Calculated properties

compound; space group; case; theory; remark; result
Cr8InGa; P4/m; +4.5% shear strain between [110] and [001]; AM05; -; "near-Fermi-level density of states (DOS, window half-width ≈ 0.2 eV) 0.314 states/eV per atom; largest atomic spin magnetic moment 1.107 μ_B"
In₃Te₄; R-3m; +1.5% [0001] uniaxial strain; TM; -; near-Fermi-level density of states (DOS, window half-width ≈ 0.2 eV) 0.206 states/eV per atom
CdSiN₂; R-3m; -; optPBE-vdW; -; "near-Fermi-level density of states (DOS, window half-width ≈ 0.2 eV) 0.212 states/eV per atom; average band velocity magnitude at E_F 2.321 10⁵ m/s"
TaNbPd₃; P4mm; fixed TaNbNi₃ cell; r2SCAN; -; near-Fermi-level density of states (DOS, window half-width ≈ 0.2 eV) 0.595 states/eV per atom
HfPdNiAl; F-43m; -; SCAN; -; "near-Fermi-level density of states (DOS, window half-width ≈ 0.2 eV) 0.603 states/eV per atom; average band velocity magnitude at E_F 4.571 10⁵ m/s"
LaCo₂B₂; I4/mmm; +3% [001] uniaxial strain; r2SCAN; -; "near-Fermi-level density of states (DOS, window half-width ≈ 0.2 eV) 0.444 states/eV per atom; strain energy E_s 5.822 meV per atom; uniaxial stress (+ tensile, − compressive) 4.620 GPa"
LaNiRhSn₂; P4/nmm; biaxially strained by -1.5% in the (001) plane; PBEsol; doubtful; near-Fermi-level density of states (DOS, window half-width ≈ 0.2 eV) 0.511 states/eV per atom
Mn₂PtNiN; P4/mmm; at 10 GPa; PBEsol+SOC; -; "near-Fermi-level density of states (DOS, window half-width ≈ 0.2 eV) 0.866 states/eV per atom; largest atomic spin magnetic moment 3.038 μ_B; maximum absolute site-resolved orbital moment m_orb 0.053 μ_B"
Ni₃Au₂Ga; Cmmm; -; r2SCAN; -; near-Fermi-level density of states (DOS, window half-width ≈ 0.2 eV) 0.518 states/eV per atom
FePt₂Ni₆; C2/m; -; r2SCAN; -; "near-Fermi-level density of states (DOS, window half-width ≈ 0.2 eV) 0.877 states/eV per atom; spin polarization ratio near the Fermi energy -65.09 %; largest atomic spin magnetic moment 3.201 μ_B"
Ag₃BiSe₄; I-42m; -; PBEsol; -; near-Fermi-level density of states (DOS, window half-width ≈ 0.2 eV) 0.569 states/eV per atom
VS; Pnma; -1.6% [100] uniaxial strain; LDA; -; near-Fermi-level density of states (DOS, window half-width ≈ 0.2 eV) 0.925 states/eV per atom
Ti₂Zr₂CN₃; R-3m; -; r2SCAN; -; near-Fermi-level density of states (DOS, window half-width ≈ 0.2 eV) 0.335 states/eV per atom
MgPd₄Pt₄; I4/mmm; -; vdW-DF2; -; near-Fermi-level density of states (DOS, window half-width ≈ 0.2 eV) 1.167 states/eV per atom
Zn₄Cu₃; I4/mmm; +3% [110] uniaxial strain; LDA; -; near-Fermi-level density of states (DOS, window half-width ≈ 0.2 eV) 0.229 states/eV per atom
MgHf₄Co₅; P4/mmm; -; LAK; -; near-Fermi-level density of states (DOS, window half-width ≈ 0.2 eV) 1.007 states/eV per atom